| compound | space group | case | method | remark | result |
|---|---|---|---|---|---|
| CaAgRhH6 | F-43m | - | r²SCAN | - | V/N 9.6 Å^3/atom |
| MgZn3S2Se2 | P3m1 | with the lattice vectors of CdZn3S2Se2 | PET-OMAD-S (machine-learned potential) | - | frequency of the lowest Γ-point optical mode (negative values denote imaginary frequencies) 42.60 cm⁻¹ |
| hexagonal diamond silicon | P63/mmc | -1% [0001] uniaxial strain | GFN1-xTB (tight binding) | - | frequency of the lowest Γ-point optical mode (negative values denote imaginary frequencies) 87.06 cm⁻¹ |
| AuInSSe | I212121 | - | PBEsol | - | ρ_calc 6.961 g/cm^3; mean NN distance 2.490 Å; unit-cell edge length a 5.848 Å; b lattice parameter 5.871 Å; unit cell dimension c 11.75 Å; average distance from the Au site to its 4 nearest neighbors 2.533 Å |
| CaGa2Sb2O7 | R32 | - | r2SCAN+rVV10 | doubtful | hole effective mass (harmonic mean over directions) 1.391 m_e |
| ScNiC2 | Amm2 | - | PBEsol | - | K_0 186 GPa |
| Ga5NP4 | Imm2 | - | PET-MAD-S 1.6 (machine-learned potential) | - | V/N 18.2 Å^3/atom |
| Pd2Zn3 | R-3m | - | r2SCAN+D3(BJ) | - | density of states N(E) averaged over approximately E_F ± 0.2 eV 0.187 states/eV per atom |